Calculated properties

aluminum (Al) in Fm-3m, brittle cleavage along a (111) sheet of Bi solutes occupying Al lattice sites, bismuth sheet concentration 3.63/nm², equivalent to 1 in every 4 primitive planar cells, neutral supercell, split at an interlayer distance of 2.30 Å by RPBE on rescaled r²SCAN geometries (remark: not checked against measurements; the guests' form in the crystal is probably only metastable) -> relaxed cleavage energy (sum over both faces) 0.396 J/m²
HfN in Fm-3m, cleavage on the (110) plane, cut between atomic planes 1.60 Å apart, with Hf and N outermost on both sides by r²SCAN+rVV10 on r²SCAN geometries (remark: not checked against measurements; r2SCAN probably overstates the clean faces' magnetism) -> relaxed W_sep (1×1 cell, total for the two surfaces) 6.14 J/m², unrelaxed cleavage energy (total for both faces) 6.64 J/m², maximum traction under rigid separation (estimated at the r2SCAN peak-traction opening) 45.7 GPa
titanium carbide (TiC) in Fm-3m, cleavage along the (110) plane, stepped cut, 4.33 × 6.12 Å cell by r²SCAN+rVV10 on r²SCAN geometries (remark: not checked against measurements) -> work of cleavage into two relaxed surfaces with the energetically most favourable structure found at the r2SCAN level 6.31 J/m²
zirconium nitride (ZrN) in Fm-3m, cleavage along the (100) plane, interlayer spacing 2.29 Å at the cut, mixed Zr/N termination on both faces by RPBE on rescaled r²SCAN geometries (remark: not checked against measurements) -> relaxed W_sep (1×1 cell, total for the two surfaces) 2.41 J/m², unrelaxed cleavage energy (total for both faces) 2.88 J/m², maximum traction under rigid separation (estimated at the r2SCAN peak-traction opening) 25.2 GPa
ruthenium (Ru) in P63/mmc, brittle cleavage along a (0001) sheet of Cu solutes occupying Ru lattice sites, copper sheet concentration 3.95/nm², equivalent to 1 in every 4 primitive planar cells, neutral supercell, split at an interlayer distance of 2.13 Å by r²SCAN (remark: not checked against measurements) -> relaxed cleavage energy (sum over both faces) 5.11 J/m²
aluminum nitride (AlN) in P63mc, cleavage along the (01-12) plane, wurtzite structure, with a stepped cut in a cell of 6.21 × 7.96 Å at 67° by PBEsol on rescaled r²SCAN geometries (remark: not checked against measurements; may depend on the slab's thickness) -> work of cleavage into two relaxed surfaces with the energetically most favourable structure found at the r2SCAN level 6.01 J/m²
cobalt disilicide (CoSi2) in Fm-3m, cleavage along the (111) plane, CaF2 prototype, two Si-terminated surfaces, initial interplanar distance 1.53 Å at the cleavage plane by RPBE on rescaled r²SCAN geometries (remark: not checked against measurements) -> relaxed W_sep (1×1 cell, total for the two surfaces) 2.62 J/m², unrelaxed cleavage energy (total for both faces) 2.71 J/m², maximum traction under rigid separation (estimated at the r2SCAN peak-traction opening) 26.3 GPa
copper (Cu) in Fm-3m, brittle cleavage along a (111) sheet of Cr solutes occupying Cu lattice sites, chromium sheet concentration 4.52/nm², equivalent to 1 in every 4 primitive planar cells, neutral supercell, split at an interlayer distance of 2.06 Å by r²SCAN (remark: not checked against measurements) -> relaxed cleavage energy (sum over both faces) 3.09 J/m²